Calculated properties

Calculations on Ba3U4O12 (C2/m) with r2SCAN+U yield a 5p-projected electron count per Ba site in the occupied bands of 5.9, a mean energy of the filled barium 5p states measured from the valence band edge of -13.23 eV, a 6d-projected electron count per U site in the occupied bands of 1.5, a mean energy of the filled uranium 6d states measured from the valence band edge of -4.96 eV, a 5f-projected electron count per U site in the occupied bands of 2.7 and a mean energy of the filled uranium 5f states measured from the valence band edge of -2.06 eV.

Calculations on tetragonal Al2CrFe2Mn2W (P-4m2, No. 115) with DFT (r2SCAN) yield a 3d-projected electron count per Fe site in the occupied bands of 6.7, an occupied Fe 3d band center relative to the Fermi level of -2.95 eV, a 3p-projected electron count per Al site in the occupied bands of 2.7 and an occupied Al 3p band center relative to the Fermi level of -3.62 eV.